Computed values

BaNiInO4 in P3, trigonal by r2SCAN+U (remark: the magnetic order is undecided) -> maximum local magnetic moment 1.53 Bohr magnetons, volume magnetization μ0M 0.13 T, modulus of the electron spin polarization P(EF) 100 %, FM stabilisation energy against the most favourable competing order 1 meV per magnetic atom
Cd3Cr9TeS15 in Pm, monoclinic, (110)-oriented surface by DFT (r2SCAN) -> surface energy σ 0.7 J/m^2